Crystal  Symmetry  Case  Functional  Remark  Result
rhombohedral Ni2O3 (nickel(III) oxide)  R-3c  (0001)-oriented surface, 4.4 Å thick layer  HSE  -  largest local magnetic moment (spin contribution) 1.554 μ_B
(0 1 0) monoclinic Pt3NiSi4 surface  P21/m  8.8 Å thick layer  r2SCAN+rVV10  -  vacuum work function 5.03 eV
(11-20) trigonal TaSi3C4 surface  P3m1  4.7 Å thick layer  GGA-PBEsol  -  electronic density of states near the Fermi level (within about 0.2 eV) 0.120 states/eV per atom
hexagonal SnC (tin carbide)  P63mc  neutral carbon vacancy (V(C)) (site 2 of 3), 36-atom simulation cell, Sn-rich chemical potentials  PBE+D3(BJ)  doubtful: it includes the strain energy of another functional's geometry  formation enthalpy 2.29 eV
Zr3Al  P63/mmc  (0001) surface, 5.0 Å film  r²SCAN  -  average nearest-neighbor distance 2.929 Å; z_max − z_min of the slab's atomic positions 2.366 Å; shortest interatomic distance 2.929 Å
tetragonal K4I2BrCl  I4/mmm  -  GGA-PBEsol  -  ΔEf -1.70 eV per atom
cubic RuAl (ruthenium aluminide)  P213  (0 0 1)-oriented surface, 4.8 Å thick layer  GGA-PBEsol  doubtful: it includes the strain energy of another functional's geometry  specific surface energy 2.17 J m⁻²
(0 0 1) tetragonal Sc4InN5 surface  I4/m  4.5 Å thick layer  rev-vdW-DF2  -  calculated electronic band gap 1.50 eV
tetragonal Ti8N5  P-4m2  oxygen dopant on a nitrogen site (O(N)) (site 2 of 4), site fraction 1/10  GGA-PBEsol  -  electronic density of states near the Fermi level (within about 0.4 eV) 0.575 states/eV per atom
(1 1 0) orthorhombic Ti2HgSn surface  Pmmm  4.8 Å thick layer  GGA-PBEsol  -  vacuum work function 4.34 eV
rhombohedral TlBiS2 (thallium bismuth sulfide)  R-3m  neutral bismuth on the thallium site (Bi(Tl)), supercell size: 28 atoms, reference: pure elements  GGA-PBE  doubtful  formation enthalpy 1.06 eV
(1 1 0) cubic Tl2WCl6 surface  Fm-3m  14.2 Å thick layer  GGA-PBE  -  calculated electronic band gap 0.00 eV
trigonal HfSSe  P3m1  ultrathin sheet, 3 monolayers  HSE06@PBE  -  calculated electronic band gap 1.42 eV
KNa4Cl5  C2/m  Cd substituting for Na (site 1 of 2), 1 in 12  PBE+D3  doubtful: it includes the strain energy of another functional's geometry  substitution energy E_sub 3.21 eV
monoclinic W3MoSe7Te  Cm  indium dopant on a tungsten site (In(W)) (site 1 of 3), site fraction 1/6  rev-vdW-DF2  -  calculated occupied-unoccupied gap 0.000 eV
BiRuO3  R3c  -  GGA-PBE  -  compression modulus 141 GPa